monoclinic WSe₃O₁₂ [C2], +2% axial strain in the [001] direction by r²SCAN -> elastic strain energy 2.633 meV atom⁻¹, tension-positive uniaxial stress 4.658 GPa
monoclinic Co₂Cu₅Ni₅ [C2/m], +0.75% isotropic strain within the (001) plane by PET-OMat-S (machine-learned potential) -> elastic strain energy 0.723 meV atom⁻¹, average in-plane normal stress (+ tensile, − compressive) 1.353 GPa
triclinic C₆H₄F₈N₂O₆ [P-1], +0.8% isotropic strain within the (100) plane by r2SCAN+rVV10 -> elastic strain energy 0.110 meV atom⁻¹, average in-plane normal stress (+ tensile, − compressive) 0.220 GPa
cubic Co₄N (tetracobalt nitride) [Pm-3m], under biaxial strain of +2.25% in the (001) plane, other dimensions fixed by SevenNet-l3i5 (machine-learned potential) -> elastic strain energy 13.97 meV atom⁻¹, average in-plane normal stress (+ tensile, − compressive) 9.325 GPa
RuCu3Al5 [I-4m2], +1.2% uniaxial strain along [100] by PET-OMat-S (machine-learned potential) -> elastic strain energy 0.443 meV atom⁻¹, tension-positive uniaxial stress 0.773 GPa
monoclinic Au₆Sn₅ [C2/c], -0.75% isotropic strain within the (001) plane by PET-OMat-S (machine-learned potential) -> elastic strain energy 0.409 meV atom⁻¹, average in-plane normal stress (+ tensile, − compressive) -0.355 GPa
monoclinic RuPd₅ [C2/m], -0.8% axial strain in the [100] direction by MACE-MPA-0 (machine-learned potential) -> elastic strain energy 0.534 meV atom⁻¹, tension-positive uniaxial stress -1.416 GPa
monoclinic Ge₂Sb₂Se₅ [Cm], +1.5% axial strain along [100] at fixed cross-section by r²SCAN (remark: doubtful: the cells may differ in a second way, such as a distortion that only some of them made, so their differences needn't come from the stated change) -> elastic strain energy 1.564 meV atom⁻¹, tension-positive uniaxial stress 0.064 GPa
beta-dialuminium titanium pentaoxide [Cmcm], +1.2% isotropic strain within the (001) plane by rigid-ion Morse (force field) (remark: doubtful: it relaxed to a cell whose proportions differ from the given one's by over 8%) -> elastic strain energy 3.548 meV atom⁻¹, average in-plane normal stress (+ tensile, − compressive) 4.575 GPa
hexagonal Sc₃P₂Bi [P6₃/mmc], -4.5% axial strain along [0001] at fixed cross-section by r²SCAN -> elastic strain energy 21.47 meV atom⁻¹, tension-positive uniaxial stress -7.177 GPa
monoclinic In₄NP₂As [Pm], -1% isotropic strain within the (100) plane by r²SCAN -> elastic strain energy 2.459 meV atom⁻¹, average in-plane normal stress (+ tensile, − compressive) -1.591 GPa
tetragonal KLaSn₂O₆ [P4/mmm], +2.4% axial strain in the [100] direction by MACE-MPA-0 (machine-learned potential) -> elastic strain energy 5.299 meV atom⁻¹, tension-positive uniaxial stress 4.976 GPa